DFT results

Experimentally, undoped Cu2ZnSiS4 (orthorhombic, wurtzite-derived, Pmn21) has a band gap of 2.94 eV. When I replacing S (site 2 of 3) in orthorhombic copper zinc silicon sulfide (1 in 16) is calculated with HISS, the calculated widest gap near the Fermi level is 1.533 eV, the calculated gap between filled and empty levels is 1.306 eV, the net spin moment of the cell is 1 μB and the largest spin moment on one atom is 0.265 μB. We ran PET-OMat-S (machine-learned potential) on Cu replacing Al (site 2 of 5) in Al7Co in P2/m, #10 (1 in 28) and found that its substitution energy is -0.20 eV. We ran DFT (r2SCAN) on a (0 1 0)-oriented surface of Al2Si2Sr3 in Immm, #71 (4.8 Å film) and found that its mean distance to the nearest neighbour is 2.745 Å, its distance between the film's outermost nuclei is 4.260 Å and its shortest distance between two atoms is 2.479 Å. When Co replacing Nb in tetragonal perovskite potassium niobate (25% Co) is calculated with DFT (r2SCAN), the calculated widest gap near the Fermi level is 0.537 eV and the calculated gap between filled and empty levels is 0.149 eV. When a (1 0 0)-oriented surface of SbZr2 in I4/mmm, #139 (6.1 Å film) is calculated with hybrid DFT (HSE06), the work function is 3.49 eV. When a (0 1 0)-oriented surface of Ga2La5 in Ibam, #72 (15.0 Å film) is calculated with DFT (r2SCAN), the surface energy is 0.87 J/m2. When the (010) surface of AgInSe2 in Pna21 (4.3 Å film) is calculated with MACE-MPA-0 (machine-learned potential), the surface energy is 0.26 J/m2. We ran PET-MAD-S 1.6 (machine-learned potential) on the (001) surface of Y2SnTe4 in C2/m (6.8 Å film) and found that its surface energy is 0.92 J/m2. We ran DFT-PBEsol on F6FrOs in R-3, #148 and found that its largest spin moment on one atom is 1.587 μB. We ran DFT-PBEsol on Hf replacing Zr (3-fold site) in GeN2Zr3 in P63/mmc, #194 (1 in 18) and found that its substitution energy is 0.17 eV. When a (0 0 1)-oriented surface of IrPt in I41/amd, #141 (7.8 Å film) is calculated with PET-MAD-S 1.6 (machine-learned potential), the surface energy is 2.46 J/m2. We ran DFT (r2SCAN) on a (0 1 0)-oriented surface of AlHf2Nb in Cmcm, #63 (9.9 Å film) and found that its work function is 3.84 eV. We ran vdW-DF2 on a (1 1 0)-oriented surface of PdPt3W2 in Pmm2, #25 (9.0 Å film) and found that its work function is 5.20 eV. When a (1 0 0)-oriented surface of ordered Mg0.6Hg0.4Se in I-4m2, #119 (8.5 Å film) is calculated with hybrid DFT (HSE06), the surface energy is 0.33 J/m2. We ran HISS on S4SnTi in P21/c, #14 (remark: doubtful) and found that its calculated band gap is 0.38 eV. We ran HSE03 on CHf6N in P-31c, #163 and found that its density of states within about 0.4 eV of the Fermi level is 0.580 states/eV per atom. When the (001) surface of NaO4I in C2/c (11.7 Å film) is calculated with revTPSS, the calculated smallest direct gap is 2.504 eV. When Te substituting for Br in SrCoO2Br in Cmcm (1 in 6) is calculated with DFT (r2SCAN), the substitution energy is 2.83 eV. When ordered Cd0.375Zn0.625O in P3m1, #156 is calculated with hybrid DFT (HSE06), the calculated widest gap near the Fermi level is 1.150 eV and the calculated gap between filled and empty levels is 1.150 eV. We ran DFT-PBEsol on Sr replacing Ca (14-fold site) in Ca5Ga2Mg in Fmmm, #69 (1 in 20) and found that its density of states within about 0.4 eV of the Fermi level is 0.915 states/eV per atom. When Ge replacing As in Ag3AsSe4 in P-43m, #215 (1 in 4) is calculated with DFT (LDA) (remark: doubtful: it includes the strain energy of another functional's geometry), the substitution energy is -0.92 eV. We ran DFT (r2SCAN) on neutral interstitial Ar in AgSe3Sn2Te in R-3m, #166 (28-atom cell, from the pure elements) (remark: doubtful: a reported test of magnetic order or of stability may not show what is said of it) and found that its defect formation energy is 0.74 eV. We ran DFT-PBEsol on a neutral S vacancy defect in Ag3NaS2 in Fd-3m, #227 (24-atom cell, from the pure elements) and found that its defect formation energy is 1.73 eV. We ran DFT-PBEsol on a neutral Sc interstitial in N5Sc8 in R-3m, #166 (52-atom cell, Sc-rich) and found that its defect formation energy is 4.67 eV. When La replacing Sc (13-fold site) in OP4Sc5 in I4, #79 (1 in 15) is calculated with hybrid DFT (HSE06) (remark: doubtful: it includes the strain energy of another functional's geometry), the substitution energy is 0.65 eV. When a neutral Bi vacancy defect in Bi2O6Sr in P63/mcm, #193 (36-atom cell, from the pure elements) is calculated with hybrid DFT (HSE06) (remark: doubtful: it includes the strain energy of another functional's geometry), the defect formation energy is 10.52 eV. We ran hybrid DFT (HSE06) on AgInSnTe4 in I-4 and found that its calculated widest gap near the Fermi level is 1.425 eV and its calculated gap between filled and empty levels is 1.425 eV. When a neutral Sb antisite on the Al site (site 4 of 6) in Al6As6GaSb in R3m, #160 (42-atom cell, from the pure elements) is calculated with PBEsol+D3 (remark: doubtful: it includes the strain energy of another functional's geometry), the defect formation energy is 2.46 eV. When a neutral Ti vacancy defect in Ba2FeO6Ti in Fm-3m, #225 (40-atom cell, from the pure elements) is calculated with SOGGA (remark: doubtful: it includes the strain energy of another functional's geometry), the defect formation energy is 9.58 eV. When a (11-20)-oriented surface of LaLi2NaP2 in P-3m1, #164 (6.4 Å film) is calculated with DFT (r2SCAN), the surface energy is 1.00 J/m2. We ran WC on a (0 1 0)-oriented surface of BrN3Pb in Pnma, #62 (4.2 Å film) and found that its electron affinity is 3.40 eV. When a (1 1 0)-oriented surface of VW8 in I4/mmm, #139 (13.3 Å film) is calculated with DFT-PBEsol, the surface energy is 3.49 J/m2.